1. Sr2YLuAg2Se6 (Cm): r2SCAN average distance from Y to its 6 nearest neighbors 2.880 Å, average distance from Lu to its 6 nearest neighbors 2.836 Å